First-principles data

Calculations on a neutral missing Pd atom (site 2 of 2) in Mg₄Pd₃Au [R-3m] (32-atom cell, from the pure elements) with HSE06 hybrid DFT (remark: doubtful: it includes the strain energy of another functional's geometry) yield a formation energy of 1.6 eV.
With HSE06 hybrid DFT, we obtain for neutral antisite Pb on the S sublattice in MgPb₂SSe₂ [P3m1] (24-atom cell, from the pure elements) (remark: doubtful: it includes the strain energy of another functional's geometry) a formation energy of 3.8 eV.
Calculations on a neutral H interstitial in Sc2MnPt9 [P4/mmm] (24-atom cell, from the pure elements) with GGA-PBEsol yield a formation energy of 0.2 eV.
Calculations on a neutral missing F atom in TeP₂O₆F₂ [P-3] (33-atom cell, from the pure elements) with r2SCAN+D3(BJ) yield a formation energy of 5.1 eV.